Simulation summary

compound & space group & case & functional & result \\
\hline
CsAgO & I4/mmm & Va_Ag^× center, 36-atom simulation cell & r²SCAN & total spin moment per cell 1 Bohr magnetons; maximum site-projected spin moment 0.238 Bohr magnetons \\
AlB2-type vanadium diboride & - & Hf_V center, substituted fraction x = 1/8 & LDA & electronic density of states near the Fermi level (within about 0.4 eV) 0.412 states/eV per atom \\
Zn4SiGeSe8 & I-4 & - & PBEsol & harmonic mean of the directional hole effective masses 0.958 mₑ; energy of mixing ΔE_mix (reference states: Zn2SiSe4 and Zn2GeSe4, both in space group I-42d) 0.898 meV/atom \\
SrAgZnSi2 & I-4m2 & (100) surface, 8.5 Å film & r²SCAN+D3(BJ) & work function Φ 3.63 eV \\